DFT results

formula	symmetry	system	theory	result
monoclinic C7H5P	Pc	-	GW (G0W0 from HSE06)	calculated direct gap Eg,dir 5.801 eV
K2FeRuO6	R3m	-1% uniaxial strain along [0001]	OFR2	net spin moment 0.16 Bohr magnetons per atom